First-principles data

Compound	Symmetry	Functional	Formation energy [eV per atom]
K2AgAu	Cmcm	r2SCAN+rVV10	-0.13